Within PBEsol, LiAgHgSnS₃Te (No. 9) is found to have an E − E(P1 ordering) of 58.59 meV atom⁻¹.